Computed values

Formula  Symmetry  System  Method  Remark  Result
triclinic K$_2$AuI$_2$Br$_3$  P1, #1  -  mBEEF  doubtful  hole effective mass (harmonic mean over directions) 0.305 m0
orthorhombic Co$_2$Cu$_5$  Immm, #71  (100) surface plane, 3.7 Å thin film  r²SCAN+rVV10  -  net spin moment 0.56 μB per atom
triclinic Pt$_5$S$_2$Se$_6$Te$_2$  P1, #1  -  HSEsol  -  density of states N(E) averaged over approximately E$_F$ ± 0.4 eV 0.169 states/eV per atom
monoclinic Sc$_4$TiO$_4$Se$_4$  C2/m, #12  (100) surface plane, 6.6 Å thin film  vdW-DF-C09  -  density of states N(E) averaged over approximately E$_F$ ± 0.2 eV 0.358 states/eV per atom